Within PBEsol, La2AuCu2 in P4/mbm is found to have a DOS within ~0.4 eV of EF of 0.775 states/eV per atom. Within TM, a Hg_{Zn} center (8-fold site) in Sr2Ag4Zn3In in C222 (on 1 of 9 sublattice sites) is found to have a DOS within ~0.4 eV of EF of 0.486 states/eV per atom. A neutral C_{i} center in Cr8Ru in I4/mmm (calculated in a cell of 27 atoms) was studied in HSEsol, where its DOS within ~0.4 eV of EF equals 0.609 states/eV per atom. AuCu4Zn4 in I4/mmm was studied in WC, where its DOS within ~0.4 eV of EF equals 0.268 states/eV per atom. Cu3AsS4 in P-43m was studied in LDA, where its DOS within ~0.4 eV of EF equals 0.370 states/eV per atom. Mg3Au in P31m was studied in r2SCAN-L, where its DOS within ~0.4 eV of EF equals 0.289 states/eV per atom. An Al_{Nb} center in Zr3NbTe8 in R-3m (on 1 of 4 sublattice sites) was studied in rev-vdW-DF2, where its DOS within ~0.4 eV of EF equals 0.437 states/eV per atom. Within r2SCAN, FeCoPtNi5 in P4/mmm is found to have a DOS within ~0.4 eV of EF of 0.854 states/eV per atom, a spin polarization near the Fermi level of -66.25 % and a largest single-site spin moment (m_max) of 3.155 μB. Within LDA, a Ge_{B} center (next to 1 C) in B6C in R-3m (on 1 of 48 sublattice sites) is found to have a DOS within ~0.4 eV of EF of 0.081 states/eV per atom. CaCo2Si2N in I4/mmm was studied in HSE12, where its DOS within ~0.4 eV of EF equals 0.345 states/eV per atom. Within r2SCAN+SOC, a neutral Bi_{Ca} center (site 1 of 2) in Ca2SnBiO6 in R3 (calculated in a cell of 30 atoms) is found to have a DOS within ~0.4 eV of EF of 0.087 states/eV per atom. Within r2SCAN, V substituting for Ti in ScHf2Zr4Ti in P4/mmm (1 in 4) is found to have a DOS within ~0.4 eV of EF of 1.356 states/eV per atom, a spin polarization near the Fermi level of 0.94 % and a largest single-site spin moment (m_max) of 2.693 μB.